formula  space group  theory  theoretical band gap [eV]
Tl2PuO4  Pbam  r²SCAN  0.78